## a-InGaZnO4 cooled at a rate of 270 × 10¹² K/s, In atom (bonded to 6 O; 3.93 Å from the defect) at an O vacancy holding one H (charge +1; as H on metal; the missing O was bonded to 1 In and 2 Zn; nearest metals Zn at 1.8 Å, In at 2.2 Å, Zn at 2.3 Å, In at 2.8 Å and Ga at 3.1 Å)
r²SCAN results
remark: not checked against measurements; a learned potential made the glass; includes a lasting rearrangement of the glass; without the cell's charged background, about 0.2 eV higher per unit of positive charge; with the core hole its sign may differ
initial-state ΔBE(In 1s) vs. the In mean in the defect-free film: -0.42 eV
initial-state In 1s core-level binding energy shift relative to the same atom in the defect-free structure: -0.44 eV

## Ir on W's site in amorphous W50Si20N30, mean over sites
r²SCAN results
remark: not checked against measurements; a learned potential made the glass; the glass settled further at some sites
E_sub with μ_Ir and μ_W set to the bulk elements: 0.55 eV

## substitutional W on the Al site at the Σ3 (112)[1-10] symmetric tilt grain boundary of CsCl-type RuAl, one impurity atom per 0.87 nm²
r²SCAN results
remark: not checked against measurements; the host has moments that may be an artifact
effect of solute on work of separation, per solute atom, Rice-Wang (positive = cohesion-enhancing, negative = embrittling), ground-state solute site on either fracture surface: 0.30 eV
ΔW_sep (solute at its lowest-energy fracture-surface site): 0.06 J/m2
surface binding energy of the solute with respect to a substitutional site in bulk RuAl, most stable site on either fracture surface, negative for binding: 0.04 eV

## non-crystalline SiO2 with 1 mol of OH per 6 mol of Si (simulation cell Si36O75H6), one CO molecule, at one cell's bottleneck, in a ring of 7 Si and 7 O atoms, centred 2.08 Å from the nearest atom of the undisturbed glass, closest contact O to O 2.45 Å, at the transition state
r2SCAN+rVV10 results
remark: the glass is a bond-switching model
atoms-in-molecules (AIM) net molecular charge: -0.02 e
bond length of the molecule: 1.134 Å
largest single-atom displacement of the glass network: 1.35 Å
glass strain energy: 0.49 eV
residual strain energy after gas removal: 0.03 eV

## non-crystalline Si3N4 with 4.3 surface NH2 and 4.3 surface NH per square nanometer, reaction [C11H19O2]* + Mo(CO)6 → [C11H19O2]Mo(CO)5* + CO at a full inhibitor layer of 2,2,6,6-tetramethyl-3,5-heptanedione (enol) (bound by Hthd + NH2* → C11H19O2* + NH3; 1.7 per nm²), simulation cell cross-section 1.16 nm²
r2SCAN+rVV10 results
remark: one patch of a glass that a learned potential made; the slab has a lower form
dTS(Mo–O), reacting atoms: 2.73 Å
dTS(Mo–C), reacting atoms: 2.78 Å

## cation-codoped polar orthorhombic HfO2 containing Sc (12.5% of cation sites) and Nb (12.5% of cation sites), stress-free, one Hf24Sc4Nb4O64 SQS, homogeneous ferroelectric reversal along the tetragonal-mediated path
r2SCAN+rVV10 results
mean anion displacement relative to the cations: 0.574 Å
average dynamical charge per anion along the switching path: -1.97 e

## HfO2 in the polar orthorhombic Pca2_1 structure with Y replacing 6.25% of the cations and O vacancies on 1.56% (compensating) and 1.56% (uncompensated) of the O sites, fully relaxed Hf30Y2O62 supercell, one special quasi-random structure
GGA-PBEsol results
remark: not checked against measurements
a lattice parameter: 5.237 Å
b: 5.029 Å
lattice parameter c: 5.064 Å

## freestanding MgO thin film with (110) surfaces and 10 cation layers derived from the Fm-3m rocksalt structure, 2×2 supercell, 2 HF adsorbed on each surface per 50 Å² cell
r2SCAN+rVV10 results
remark: not checked against measurements; sensitive to the arrangement of H
abs(E_vac(top face) − E_vac(bottom face)): 0.00 eV
ΔIP vs. bare film (bulk VBM reference, mean of both surfaces): 1.29 eV

## oxidation of the Si–Si bond in the silicon cluster model Si(OH)3-SiH3 by HO2⁻ in aqueous solution, with 4 extra water molecules treated explicitly, 1 mol L⁻¹ etchant, oxidation via a multistep mechanism
r2SCAN-D4/SMD//B3LYP-D4 results
remark: this method missed its lab check; the change with temperature is unreliable
per-bond log10 TST rate (rate in s⁻¹) for 1 M etchant at T = 80 °C: 6.7

## CaSi [Cmcm], 0.2 at.% excess Ca
RPBE + dilute-defect thermodynamics results
remark: the same calculation in r2SCAN missed its lab check on diffusion in compounds; a lower path may exist
total effective activation energy Qc for diffusion parallel to the c axis by the Si antisite/vacancy defect pair at 300 °C, sum of formation and migration terms: 7.46 eV
Ea,eff for Si_i-mediated diffusion along [001] at 300 °C (formation + migration): 3.84 eV

## Si0.5Ge0.5(100)-(2×1), initially with one Cl on each dimer atom, in which 0.8 Cl per nm² have been swapped for F, 1.23 nm^2 surface supercell
rev-vdW-DF2//r2SCAN+rVV10 results
remark: one random arrangement of the alloy; r2SCAN+rVV10 missed its lab check on level shifts
E_vac(modified) − E_vac(unmodified), each relative to the potential deep in the slab: 0.07 eV

## 4H-silicon carbide, tungsten dopant on a silicon site, 4H polytype, charge +2, on the Si site with 4 C at 1.88 to 1.89 Å, atom: C with 3 Si at 1.93 Å and 1 W at 1.96 Å, 2.0 Å from the defect
HSE06 ΔSCF on r2SCAN geometries results
remark: such values missed their lab check
carbon 1s core-electron binding energy minus its value at the same site in the defect-free lattice: 1.32 eV
C 1s core-level binding energy shift relative to the average over C sites in the perfect crystal: 1.35 eV